Simulation summary

* monoclinic Hf$_{5}$Sn$_{2}$Se$_{12}$ in #12: r²SCAN+rVV10 heat of formation -1.2 eV/atom
* Cs4NiO2Br3 in P-1: r²SCAN heat of formation -1.7 eV/atom
* tetragonal LiOH in #129: r²SCAN+rVV10 heat of formation -1.7 eV/atom [experimental value: formation enthalpy -487.2 kJ/mol (tetragonal, 298 K)]
* TlZnF3 in Pm-3m: HSE heat of formation -2.2 eV/atom
* cubic ZrMoRu$_{2}$ in #225: r²SCAN heat of formation -0.1 eV/atom
* rhombohedral ScSbTe$_{3}$ in #160: r²SCAN+D4 heat of formation -0.8 eV/atom
* As3SeS5I in P1: r²SCAN+D4 heat of formation -0.1 eV/atom
* tetragonal NaF$_{2}$ in #139: r²SCAN+rVV10 heat of formation -2.0 eV/atom
* CsTl3F4 in Cmm2: r²SCAN heat of formation -2.1 eV/atom
* rhombohedral Cr$_{5}$O$_{9}$Cl$_{6}$ in #146: r²SCAN+rVV10 heat of formation -1.6 eV/atom
* orthorhombic TaNiB in #62: GGA-PBE heat of formation -0.6 eV/atom
* tetragonal RbFeBr$_{2}$F in #139: r²SCAN heat of formation -1.7 eV/atom
* orthorhombic NaCaMnO$_{4}$ in #43: r²SCAN heat of formation -2.3 eV/atom
* orthorhombic SrY$_{2}$S$_{4}$ in #62: r²SCANh heat of formation -2.5 eV/atom
* trigonal BeAlON in #164: r²SCAN heat of formation -2.2 eV/atom
* antifluorite Mg$_{2}$Sn: r²SCAN heat of formation -0.3 eV/atom [experimental value: formation enthalpy -18.3 kcal/mol (298 K)]
* tetragonal SrSiF$_{6}$ in #87: GGA-PBE heat of formation -3.5 eV/atom
* monoclinic Ba$_{2}$Y$_{2}$S$_{5}$ in #12: GGA-PBE heat of formation -2.1 eV/atom
* tetragonal Fe$_{2}$V$_{4}$O$_{13}$ in #81: r²SCAN+U heat of formation -2.1 eV/atom
* monoclinic Tl$_{2}$Hg$_{3}$Te$_{2}$Se$_{2}$ in #15: r²SCAN heat of formation -0.3 eV/atom
* B1 AlN: GGA-PBE heat of formation -1.2 eV/atom [experimental value: AlN (P63mc): formation enthalpy -80 kcal/mol (291 K)]
* B1 MnO: r²SCAN+U heat of formation -2.0 eV/atom [experimental value: formation enthalpy -92 kcal/mol (manganosite, 298 K)]
* cubic MgInF$_{3}$ in #221: r²SCAN heat of formation -3.0 eV/atom
* tetragonal CsCdP in #129: r²SCAN+rVV10 heat of formation -0.5 eV/atom